{"compound": "Co5 Mn2 Ni1", "space_group": "Cmmm, No. 65", "method": "vdW-DF-cx", "D(E) averaged from about 0.4 eV below to about 0.4 eV above EF [states/eV per atom]": 1.486, "near-EF spin polarization [%]": 38.14, "largest atomic spin magnetic moment [μ_B]": 2.073}
{"compound": "F8 O1 W2", "space_group": "C2/m, No. 12", "system": "neutral F-site vacancy (V_F) (site 3 of 3), 33-site supercell", "method": "rVV10", "D(E) averaged from about 0.4 eV below to about 0.4 eV above EF [states/eV per atom]": 0.478}